DFT results

[HSE06@PBE] SnGeN2 in Ima2, (010) surface, 3.9 Å film: calculated smallest direct gap = 2.128 eV
[vdW-DF-cx] C54 titanium disilicide(001) surface in Fddd, 17.0 Å film (remark: doubtful: it includes the strain energy of another functional's geometry): surface energy = 2.3 J/m2